{"compound": "HfZr5AlSb2", "space_group": "Amm2", "method": "HSE", "theoretical band gap [eV]": 0.00}
{"compound": "BaRhPtIn₂(100) surface", "space_group": "P4/nmm", "system": "4.6 Å thick film", "method": "HSE", "theoretical band gap [eV]": 0.00}
{"compound": "BaRhTeO₆", "system": "film, in (112̄0) orientation,, around 8 Å in thickness, indices relative to the ordered structure's axes, outermost O exchanged for S", "method": "PBEsol+DMFT", "theoretical band gap [eV]": 0.00}
{"compound": "TaPt₂Se₃Te₃(010) surface", "space_group": "Cm", "system": "7.7 Å thick film", "method": "HSE", "theoretical band gap [eV]": 0.44}